Calculated properties

Ge$_3$Si$_5$ (Amm2), lattice parameters set to Pb$_3$Si$_5$ values by PBEsol => mean distance to the nearest neighbour 2.532 Å, mean distance from the Ge site to its first shell of neighbours 2.615 Å
BaSrHf₂O₆ (Amm2) by PBE0@PBE => calculated smallest direct gap 6.417 eV
TaWS$_2$Se$_2$ (P3m1), under biaxial strain of +1.5% in the (0001) plane, other dimensions fixed by r²SCAN+rVV10 (remark: doubtful: the average over energy may be far from the value at the Fermi level itself, and can even change the other way) => density of states within about 0.2 eV of the Fermi level 0.427 states/eV per atom
Ga$_4$AsP$_3$ (P-43m), -1.2% axial strain in the [110] direction by PBE => mean electron mass 0.10 electron masses
TiCrTe2 (P-3m1) by MACE-MPA-0 (machine-learned potential) (remark: doubtful: it relaxed to a cell whose proportions differ from the given one's by over 8%) => lowest optical phonon at the zone centre (negative if imaginary) 119.0 cm⁻¹
Hf$_3$Nb$_2$O$_{10}$ (I4/mmm), biaxially strained by -2.4% in the (001) plane by r²SCAN+rVV10 (remark: doubtful: the average over energy may be far from the value at the Fermi level itself, and can even change the other way) => density of states within about 0.4 eV of the Fermi level 0.536 states/eV per atom
Zn$_5$Se$_3$Te$_2$ (Imm2), +2% axial strain in the [001] direction by PBEsol => mean electron mass 0.08 electron masses
YGaAl$_4$N$_6$ (Cm) by rev-vdW-DF2 => mean electron mass 0.30 electron masses
Ca2ZrTiO6 (P4/mmm) by rigid-ion Morse (force field) => bulk modulus 181 GPa
NaInTe$_2$ (I4/mcm) by PBEsol => hole mass (harmonic mean over directions) 0.456 m_e
FeNi$_9$ (P-6m2) by revPBE => calculated band gap 0.00 eV
Al2NP (P3m1), +1% biaxial strain in the (0001) plane by PET-OMat-S (machine-learned potential) => energy relative to the unstrained cell 1.834 meV/atom, mean in-plane stress, positive in tension 1.981 GPa
Pt$_2$Au$_2$CdGe (P-6m2) by PBE => volume 17.4 Å³ per atom
YSc$_2$N$_3$ (P-3m1) by HSE06 (remark: doubtful: it includes the strain energy of another functional's geometry) => energy relative to the C2/m order with 50% unlike pairs -11.31 meV/atom
tetragonal SrHfO3 (I4/mcm) by HSE06 => calculated band gap 5.66 eV [expt.: SrHfO3 (cubic perovskite, Pm-3m): band gap = 6.1 eV]
HfSi$_6$C$_7$ (R3m) by PBE => energy of formation -0.18 eV per atom